First-principles data

According to GFN1-xTB (tight binding), Ge5Si2 [R3m] (at 3 GPa) has a theoretical energy band gap of 0.17 eV.

At the HISS level, Ta5Pt [#12] shows a theoretical energy band gap of 0.00 eV.